First-principles data

## ReHgO4Cl (space group No. 12)
r2SCAN+rVV10 results
Hg-site V_zz: -40.9 ×10²¹ V/m²
asymmetry parameter of the electric field gradient at Hg: 0.02
Hg quadrupolar coupling constant C_Q (absolute value): 383 MHz
highest pure quadrupole resonance frequency of mercury: 192 MHz

## I41md NbP(001) on Fd-3m YRh2(100)
r2SCAN+rVV10 results
remark: the work of separation and contact potential missed their lab checks
work of separation W_sep: 3.28 J/m2
work function difference (NbP minus YRh2): 0.25 eV